DFT results

β-OsP$_4$, point defect S$_{\mathrm{P}}$ (site 4 of 6), substituted fraction x = 1/36; N12; net spin moment of the cell: 0.999 μB; largest spin moment on one atom: 0.233 μB